Computed values

Formula, System, Functional, Remark, Result
one Ag atom on a free-standing trigonal-prismatic (1H) TaS₂ monolayer missing one S atom from its upper face, "initial adsorption site, atom arriving from below", rev-vdW-DF2, the same calculation in r2SCAN+rVV10 missed its lab check, height above the sheet's mid-plane -3.08 Å
single Al atom on freestanding 1H-MoS₂ monolayer with two adjacent S vacancies in the top S layer, "initial adsorption site, atom arriving from below", r2SCAN+rVV10, this method missed its lab check, height above the sheet's mid-plane -3.29 Å
one Hf atom on a free-standing trigonal-prismatic (1H) MoSe₂ monolayer missing one Se atom from its upper face, where the adatom comes to rest after approaching the upper face, r2SCAN+rVV10, this method missed its lab check, height above the sheet's mid-plane 1.92 Å
single Y atom on free-standing monolayer 1H-MoS₂ with one S of the top layer substituted by O, where the adatom comes to rest after approaching the upper face, r2SCAN+rVV10, this method missed its lab check, height above the sheet's mid-plane 2.57 Å
isolated Ir atom on substrate-free single-layer h-BN with a 21.8° misorientation tilt boundary of pentagons and heptagons having homonuclear N-N bonds, in the ground-state configuration, r2SCAN+rVV10, -, height above the sheet's mid-plane 1.97 Å; Bader charge of Ir 0.50 e; Hirshfeld moment of Ir 0.68 μB; net spin moment 1 μB; shortest Ir-N distance 1.86 Å
one Mn atom on free-standing monolayer 1H-MoTe2 with O in place of one Te of the upper face, at the transition state for passing through, r2SCAN+rVV10, -, height above the sheet's mid-plane -1.95 Å; Bader charge of Mn 0.64 e; Hirshfeld moment of Mn 3.72 μB; net spin moment 3 μB; shortest Mn-Mo distance 2.44 Å; shortest Mn-Te distance 2.45 Å
single Co atom on freestanding GaSe monolayer with one Se vacancy in the top Se layer, "initial adsorption site, atom arriving from below", r2SCAN+rVV10, this method missed its lab check, height above the sheet's mid-plane -2.29 Å
one Au atom on a free-standing trigonal-prismatic (1H) WS₂ monolayer missing one S atom from its upper face, at the saddle point for penetration through the sheet, r2SCAN+rVV10, -, height above the sheet's mid-plane -0.19 Å; Bader charge of Au -0.42 e; Hirshfeld moment of Au 0.05 μB; net spin moment 1 μB; shortest Au-S distance 2.41 Å; shortest Au-W distance 2.44 Å
single Al atom on free-standing monolayer 1H-TaS₂ with one S of the top layer substituted by O, at the saddle point for penetration through the sheet, rev-vdW-DF2, -, height above the sheet's mid-plane -1.06 Å; Bader charge of Al 2.20 e; Hirshfeld moment of Al 0.00 μB; net spin moment 0 μB; shortest Al-O distance 1.85 Å; shortest Al-S distance 2.13 Å
one Ir atom on a free-standing trigonal-prismatic (1H) MoTe₂ monolayer missing one Te atom from its upper face, "initial adsorption site, atom arriving from below", r2SCAN+rVV10, this method missed its lab check, height above the sheet's mid-plane -2.77 Å
one Pd atom on free-standing monolayer 1H-MoS2 with one S vacancy in the upper face, where it lands from below, r2SCAN+rVV10, this method missed its lab check, height above the sheet's mid-plane -2.81 Å
one Re atom on free-standing monolayer 1H-MoS2 with two neighbouring S vacancies in the upper face, where it lands from below, r2SCAN+rVV10, this method missed its lab check, height above the sheet's mid-plane -2.92 Å
single Na atom on freestanding InSe monolayer with one Se vacancy in the top Se layer, where the adatom comes to rest after approaching the upper face, r2SCAN+rVV10, this method missed its lab check, height above the sheet's mid-plane 4.41 Å